{"formula": "trigonal VSiC2", "sg": "#156", "case": "P dopant on a Si site (P_Si) (site 2 of 3), 1/12 substitution", "xc": "r2SCAN", "substitution energy [eV]": 0.7}
{"formula": "WC-type niobium nitride", "case": "Au dopant on a Nb site (Au_Nb), 1/27 substitution", "xc": "r2SCAN+SOC", "remark": "doubtful: the average over energy may be far from the value at the Fermi level itself, and can even change the other way", "density of states within about 0.4 eV of the Fermi level [states/eV per atom]": 0.116}
{"formula": "orthorhombic Pd4NiCuSn2", "sg": "#47", "case": "Pt dopant on a Pd site (Pt_Pd) (site 1 of 3), 25% Pt substitution", "xc": "r2SCAN", "lattice constant a [Å]": 3.899, "lattice constant b [Å]": 4.023, "lattice constant c [Å]": 7.727, "mean distance from the doped site to its 12 nearest neighbours [Å]": 2.783, "change in volume per atom [%]": 0.290}
{"formula": "monoclinic InPS2Se2", "sg": "#5", "case": "(100) face, 8.8 Å thick film", "xc": "PBEsol", "electron affinity [eV]": 4.4}